Task: estimate the HSE06 ΔSCF on r2SCAN geometries result for the complex formed by Si-site Hf and a Cu interstitial defect (Hf_{Si}–Cu_{i}) in α-quartz SiO2 (P3221) (charge +1, atom: Hf with 4 O at 1.90 to 1.98 Å, part of the defect) (remark: such values missed their lab check, which had only other elements; the frozen core may make Hf's shifts 10 to 20% too large).
Answer: ΔE_B(Hf 4f) relative to Hf_Si (q = 0) 1.19 eV

Task: estimate the DFT (r2SCAN) result for Ti on Ga's site in CuAu-I ordered InGaAs2 (P-4m2) (net spin 0 μB at charge +1 and 1 μB at charge 0) (remark: one charge would lose its carrier to a band).
Answer: mass-weighted atomic displacement between the relaxed +1 and 0 charge states 1.42 amu^½ Å and maximum atomic displacement between charge states +1 and 0 0.05 Å

Q: What does harmonic transition-state theory on rev-vdW-DF2 give for SiHF3* → SiHF2* + F* on Si/Ti-terminated Ti5Si3(0001) (remark: this method missed its lab check on barriers; the program warned about an electronic state; the barrier may be too low, as DFT didn't follow the whole path; it probably has a faster way to split)?
A: The log10 of the forward rate coefficient in s⁻¹ at 200 °C is 10.8, the log10 of the forward rate coefficient in s⁻¹ at 300 °C is 11.2, the log10 of the forward rate coefficient in s⁻¹ at 400 °C is 11.4, the log10 of the reverse reaction rate per site in s⁻¹ at unit coverages and 300 °C is 0.9 and the log10 of the probability of reaction per surface impingement from the gas at 300 °C is 0.0.

Q: What does RPBE give for an ordered alloy with Pb substituting for 1 of 16 Mo atoms in Mo (Im-3m) (uncharged Mo15Pb ordered cell, symmetry Pm-3m, pulled along [100] under uniaxial stress) (remark: not checked against measurements; earlier instabilities weren't tested)?
A: The theoretical tensile strength, taken at the first true-stress peak is 18.8 GPa, the engineering strain corresponding to the ideal tensile strength is 12.5 % and the relative change in theoretical tensile strength σ_th vs. the pure host is -31.5 %.

Q: What does DD-PBE0 on HSE06 geometries give for the complex formed by a H interstitial defect and a H interstitial defect (H_{i}–H_{i}) in zircon-type ZrSiO4 (defect charge +1, electron spin 1/2, point symmetry ~C1) (remark: this charge is never the stable one)?
A: The total spin population on the H atoms is 0.02 electrons, the total spin population on the O atoms is 0.22 electrons, the total spin population on the Si atoms is 0.02 electrons and the total spin population on the Zr atoms is 0.74 electrons.

Task: estimate the LC-ωPBE-D3(BJ)/SMD//B3LYP-D4 result for aqueous Ge–O bond hydrolysis in the SiGe oxide cluster model Ge(OH)3-OSiH3 (microsolvated by 4 additional waters, in pure water, associative channel) (remark: this method missed its lab check; the change with temperature is unreliable).
Answer: base-10 logarithm of the per-bond Eyring rate (s⁻¹) in neat water at 80 °C 2.6 and base-10 logarithm of the per-bond Eyring rate (s⁻¹) in neat water at 160 °C 2.3

Q: What does DFT-PBEsol give for Ni (Fm-3m) (stretched along [211], otherwise unconstrained) (remark: past the first instability in PBEsol)?
A: The tensile stress (true) at 10% extension is 20.9 GPa, the tensile stress (true) at 12.5% extension is 23.6 GPa, the tensile stress (true) at 15% extension is 25.3 GPa, the tensile stress (true) at 17.5% extension is 26.1 GPa, the tensile stress (true) at 20% extension is 26.2 GPa and the tensile stress (true) at 22.5% extension is 25.6 GPa.

Q: What does LDA on PBEsol geometries give for randomly placed B atoms on Al sites in NiAl (Pm-3m) (2.8 per 100 lattice sites, or 6% of the Al sites) (remark: many defects may have changed form on relaxing)?
A: The g(E_F), electronic density of states per atom at the Fermi level is 0.38 states/(eV atom).

Q: What does r2SCAN+rVV10 give for w-ZnO with 8.33% Se on the anion sublattice (stress-free Zn48O44Se4 supercell, coherent polarization reversal via the layered hexagonal structure)?
A: The average relative displacement of anions and cations on polarization reversal is 1.283 Å and the path-averaged Z* per anion is -1.97 e.

Task: estimate the r2SCAN+rVV10 result for a gain peak (mostly the C-H stretch of CH bonded to two C and Hf; the higher in wavenumber of 2 such) in the infrared difference spectrum (after less before, reacting groups only, field normal to the surface, 20 cm-1 line width) of the step O-H* + HfCp2Cl2 → O-Hf(C5H5)2Cl* + HCl on hydroxylated monoclinic HfO2(-111), with 2.3 terminal OH and 2.3 bridging OH per nm² (1.3 nm² cell) (remark: not checked against measurements; other bonds also changed, which the equation doesn't show; the product may have lower forms).
Answer: integrated absorption intensity A gained per cell, as for one IR line of equal height 2.6 km/mol

Task: estimate the DFT (r2SCAN) result for Ti-site Cd (Cd_{Ti}) in tetragonal SrTiO3 (I4/mcm) (charge -2, atom: Ti with 6 O at 1.80 to 2.01 Å, 3.9 Å from the defect).
Answer: ground-state q_Bader(Ti) 2.27 e and change in Ti Bader charge relative to the perfect crystal -0.02 e

Task: estimate the ωB97M-V/SMD//B3LYP-D4 result for the first transition state in the aqueous cleavage of the In-O bond of In(OH)2(H2O)-OIn(OH)2(H2O) (a cluster model of In2O3) by two HF (3 further explicit waters, etchant at 1 mol/L, its parts already together, a path on which the metal first binds the new group; at this point: In-F forms).
Answer: Wiberg bond index of the In–O bond to the leaving group 0.39, intrinsic atomic orbital partial charge on the central indium atom 1.60 e, IAO-derived partial atomic charge on the O being displaced -0.90 e and Wiberg bond order of the In–F bond being formed 0.09